DFT results

La₂Co₅Si₄ (space group Fmmm, #69) by r2SCAN meta-GGA -> states at the Fermi level 0.48 per eV per atom